Calculated properties

* Zn2Y2Cu2As3P (Cm), -1% biaxial strain in the (001) plane: PET-OMAD-S (machine-learned potential) lowest optical phonon at the zone centre (negative if imaginary) 57.48 cm⁻¹
* tetragonal BeAg2GeS4 (I-4): r2SCAN0+SOC calculated band gap 3.62 eV
* MgTe (F-43m): r2SCAN0 calculated band gap 4.30 eV [measured: band gap 3.4 eV (zincblende, direct, low temperature)]
* monoclinic Be2Mg2Se3S (Cm): PBEsol volume 20.3 Å³ per atom
* rhombohedral Ga7N2P2As3 (R3m): r²SCAN lattice constant a 3.751 Å, lattice constant c 64.35 Å, density 5.101 g/cm³, mean distance to the nearest neighbour 2.213 Å, shortest distance from Ga to its first shell of neighbours 1.943 Å, longest distance from Ga to its first shell of neighbours 2.438 Å
* trigonal Cd6SSe2Te3 (P3m1): r²SCAN hole mass (harmonic mean over directions) 0.288 m_e
* hexagonal CaPdTe (P-6m2): rev-vdW-DF2 (remark: without LO-TO splitting) highest zone-center phonon frequency 180 cm⁻¹
* PoGa2Se4 (I4/m): HSE06 calculated smallest direct gap 2.619 eV